With WC, we obtain for YMn2Si2 (I4/mmm, no. 139) (using the ScMn2Si2 cell parameters) a total magnetic moment per atom of 0.64 Bohr magnetons per atom.
With LDA, we obtain for V3W5 (P4/mmm, no. 123) a N(E) within ~0.2 eV of E_F of 0.531 states/eV per atom.
With r2SCAN, we obtain for Cu3O (P-31m, no. 162) (P = 6 GPa) a volumetric change of -3.373 %.
Calculations on rhombohedral KNbO3 (R3m) (-2% biaxial strain in the (0001) plane) with r2SCAN yield an ε_⊥ (normal to the (0001) plane) of 1.223 %.
With HSE06, we obtain for AuAlS2 (I-42d) a formation energy from the elements of -0.71 eV atom⁻¹.
Calculations on BaCaZn2In2 (P-3m1) with PET-OMat-S (machine-learned potential) yield an elastic stiffness coefficient c44 of 13.64 GPa, a Poisson's ratio (Voigt–Reuss–Hill average) of 0.255, a longitudinal wave velocity of the polycrystalline aggregate of 3.339 km s⁻¹, a speed of sound (shear waves, polycrystal) of 1.916 km s⁻¹ and a Debye temperature from elastic constants of 208.4 K.
Calculations on Na2PbCdCl6 (R3, no. 146) with WC yield a theoretical VBM–CBM gap of 3.33 eV.
With PET-OMAD-S (machine-learned potential), we obtain for In2Al2PSb2As (C2, no. 5) a cell volume per atom of 27.5 Å^3/atom.
Calculations on CdPbGeO4 (Pmc2_1, no. 26) with r2SCAN yield a N(E) within ~0.4 eV of E_F of 0.097 states/eV per atom.
With r2SCAN+SOC, we obtain for In3Ga2As2Bi3 (R3m, no. 160) (remark: doubtful: it includes the strain energy of another functional's geometry) a formation energy from the elements of -0.14 eV atom⁻¹.
Calculations on Ti2Sn (I4/mmm, no. 139) with PBEsol (remark: without LO-TO splitting) yield a maximum zone-center phonon frequency (no LO-TO splitting) of 264 cm⁻¹.
With DD-r2SCANH, we obtain for AgSnGaF6 (P312, no. 149) (P = 20 GPa) a theoretical smallest direct gap of 3.905 eV.
Calculations on CaAl2O4 (P21/m) (-1.2% uniaxial strain along [100]) with B1WC yield a theoretical smallest direct gap of 6.652 eV.
With PBEsol+DMFT, we obtain for TiBiS2 (P-6m2, no. 187) (shear strain of +1.8% between the [11-20] and [0001] directions) a theoretical VBM–CBM gap of 0.00 eV.
Calculations on HfZrNbN3 (P-6m2, no. 187) with PBEsol yield a N(E) within ~0.4 eV of E_F of 0.359 states/eV per atom, a shear modulus (VRH average) of 166.2 GPa, a Young's modulus E in the Hill approximation of 418.9 GPa, an elastic stiffness coefficient c11 of 535.6 GPa, an elastic stiffness coefficient c12 of 168.9 GPa and an elastic stiffness coefficient c13 of 161.3 GPa.
With r2SCANh, we obtain for MnTe (Cmc2_1, no. 36) a largest single-site spin moment (m_max) of 4.581 μ_B. Experimentally, MnTe (NiAs type, P63/mmc) has an ordered moment of 5 μB (for Mn).
Calculations on YSc2 (R-3m, no. 166) with optPBE-vdW yield a cell volume per atom of 26.9 Å^3/atom.
With SevenNet-l3i5 (machine-learned potential), we obtain for Ti2SiN (R3m, no. 160) a shear modulus (VRH average) of 83.98 GPa, a Young's modulus E in the Hill approximation of 218.2 GPa, an elastic stiffness coefficient c11 of 284.6 GPa, an elastic stiffness coefficient c12 of 125.0 GPa, an elastic stiffness coefficient c13 of 128.8 GPa and an elastic stiffness coefficient c33 of 295.5 GPa.
Calculations on NaAuO2 (C2/m, no. 12) with HSE06 yield a theoretical VBM–CBM gap of 3.01 eV.
Calculations on LiTaN2 (I-42d, no. 122) with r2SCAN yield a hole eff. mass (directional harmonic avg.) of 1.598 m₀.
Calculations on V3In (Pm-3n) with MACE-MPA-0 (machine-learned potential) yield a lowest optical phonon frequency at Γ (imaginary shown as negative) of 48.64 cm⁻¹.
With HSE06, we obtain for Y2Ag2Se3S (Cm) (at 2 GPa) a theoretical VBM–CBM gap of 2.57 eV.
Calculations on GaAl2BN4 (Pm, no. 6) with LDA yield a formation energy from the elements of -1.27 eV atom⁻¹.
Calculations on BaSnO2 (Pmmn, no. 59) (using the SrSnO2 cell parameters) with DD-r2SCANH yield a theoretical smallest direct gap of 2.491 eV.